[PBEsol] Rb2Na2Pb4SbAs3 in Cm (remark: doubtful: the gap is so narrow that the bands may be inverted): directional harmonic mean hole mass ⟨1/mh*⟩⁻¹ = 0.398 mₑ
[PBEsol] Li4IrO4 in I4/m (remark: not the ground state; doubtful): directional harmonic mean hole mass ⟨1/mh*⟩⁻¹ = 6.153 mₑ
[AM05] CdZn4Se3Te2 in Cm (remark: doubtful): directional harmonic mean hole mass ⟨1/mh*⟩⁻¹ = 0.232 mₑ
[PBEsol] Hg2CrAl3O8 in R-3m (remark: doubtful): directional harmonic mean hole mass ⟨1/mh*⟩⁻¹ = 5.858 mₑ
[LDA] Cd5OS4 in I-4m2: directional harmonic mean hole mass ⟨1/mh*⟩⁻¹ = 0.251 mₑ
[rVV10] CClP in I4mm, P = 1.5 GPa (remark: doubtful): directional harmonic mean hole mass ⟨1/mh*⟩⁻¹ = 0.959 mₑ
[LDA] BaNa2GeSSe3 in P1: directional harmonic mean hole mass ⟨1/mh*⟩⁻¹ = 1.042 mₑ
[SCAN] SnPtS4 in Imma: directional harmonic mean hole mass ⟨1/mh*⟩⁻¹ = 0.658 mₑ
[rVV10] SnBrI in Pnma, +0.5% biaxial strain in the (001) plane: directional harmonic mean hole mass ⟨1/mh*⟩⁻¹ = 0.552 mₑ, strain energy = 0.137 meV atom⁻¹, average in-plane stress (tensile positive) = 0.120 GPa
[PBEsol] ordered Sn0.75Si0.25O2 in C222 (remark: doubtful): directional harmonic mean hole mass ⟨1/mh*⟩⁻¹ = 3.035 mₑ
[LDA] CClN in Pmmn, P = 4.5 GPa: directional harmonic mean hole mass ⟨1/mh*⟩⁻¹ = 1.608 mₑ
[TASK] CdAl4Sb4Se in R3m, +2.4% strain along [11-20], no Poisson relaxation: directional harmonic mean hole mass ⟨1/mh*⟩⁻¹ = 0.272 mₑ